Q: What does rev-vdW-DF2 give for MoO2(acac)2 adsorbed on Mo(321) (acac: acetylacetonate) (remark: some starts fell apart, so it may be short-lived)?
A: The intra-adsorbate C–H bond length is 1.15 Å.